Calculated properties

* zircon-type HfSiO4, N incorporated on the O sublattice paired with F incorporated on the O sublattice (N_O–F_O), charge +1, spin 1/2, about Cs symmetry, nucleus: Hf with 6 O at 2.03 to 2.23 Å, 1 N at 2.28 Å and 1 F at 2.31 Å, 2.28 Å from the atom with the most spin: hybrid DFT (HSE06) (remark: the isotropic part lacks core polarization) isotropic ¹⁷⁷Hf hyperfine coupling a -16.5 MHz, axial ¹⁷⁷Hf hyperfine coupling b (A∥ = a + 2b) -0.72 MHz
* Q³ α-cristobalite SiO2(101) surface (4.9 SiOH nm⁻²), band of the C-H stretch of CH2 bonded to C and N (the higher in wavenumber of 2 such; 7 modes per cell) at the reacting site after the step O-H* + Hf(NEt2)4 → O-Hf(NEt2)3* + HNEt2, simulation cell of 1.6 nm²: r²SCAN+rVV10 (remark: not checked against measurements; the product may have lower forms) infrared intensity (per cell, field normal to the surface) 12 km/mol
* β-Si3N4, Hf incorporated on the Si sublattice paired with C incorporated on the Si sublattice (Hf_Si–C_Si), charge -1, spin 1/2, about Cs symmetry, nucleus: Si with 4 N at 1.69 to 1.73 Å, 2.68 Å from the atom with the most spin: DD-PBE0 on HSE06 geometries net spin on the atom (in its Voronoi cell) 0.026 electrons
* Co (space group No. 194), unsupported nanowire of diameter 1.52 nm with its axis along [2-1-10], made, periodic cell of 43 atoms, current parallel to the wire, at 300 K: RPBE on rescaled PBEsol geometries (remark: not checked against measurements; a lower magnetic state may have been missed) ballistic conductance (Fermi level shifted by -0.2 eV) 24.9 G₀, ballistic conductance (Fermi level shifted by -0.1 eV) 26.9 G₀, ballistic conductance (Fermi level shifted by +0.1 eV) 29.4 G₀, ballistic conductance (Fermi level shifted by +0.2 eV) 31.1 G₀